First-principles data

- a-HfO<sub>2</sub> with an OH site density of 6.7 sites/nm², reaction C2F3O2* + H2O → CF3COOH + OH* at a full inhibitor layer of CF3COOH (bound by CF3COOH + OH* → C2O2F3* + H2O; 4.2 per nm²), 1.19 nm² cell: optB88-vdW//r2SCAN+rVV10 (remark: r2SCAN+rVV10 missed its lab check on layers' densities and losses; one patch of a glass that a learned potential made) ΔE<sub>rxn</sub> (separated reactants → adsorbed products) 0.23 eV, reaction energy to the fully separated products, referenced to the separated reactants 1.06 eV
- bare TiN(100), reaction [C5H9O2]* + Mo(CO)6 → [C5H9O2]Mo(CO)5* + CO at a full inhibitor layer of pivalic acid (bound by tBuCOOH → C5H9O2* + ½ H2; 3.9 per nm²), 1.78 nm² cell, gas at 10 Pa: transition-state theory on r2SCAN+rVV10 (remark: not checked against measurements; from a constrained structure, not a true saddle; its electronic state is in doubt; the reference layer relaxed to a lower form; with estimated vibrations) Arrhenius parameter E<sub>a</sub> for the rate constant from the adsorbed state at 250 °C 5.37 eV, log10(ν / s⁻¹) of the reaction out of the adsorbed state at 250 °C 10.6, log10[k(250 °C)/s⁻¹] for the adsorbed precursor state reacting -41.1